BTa4Te8 in #55 | r²SCAN+rVV10 | resistivity times mean free path 61.2 10⁻¹⁶ Ω m² | resistivity times mean free path, along the best axis 26.6 10⁻¹⁶ Ω m² | resistivity times mean free path, along the worst axis 216.3 10⁻¹⁶ Ω m² | spin polarisation of the current, negative for the minority spin 0.00 %
FeGaMn in #194 | r2SCAN | resistivity times mean free path 16.1 10⁻¹⁶ Ω m² | resistivity times mean free path, along the best axis 14.7 10⁻¹⁶ Ω m² | resistivity times mean free path, along the worst axis 20.1 10⁻¹⁶ Ω m² | spin polarisation of the current, negative for the minority spin 96 %
C4Nb4Ta in #87 | r2SCAN | resistivity times mean free path 15.4 10⁻¹⁶ Ω m² | resistivity times mean free path, along the best axis 13.0 10⁻¹⁶ Ω m² | resistivity times mean free path, along the worst axis 16.9 10⁻¹⁶ Ω m² | spin polarisation of the current, negative for the minority spin 0.00 %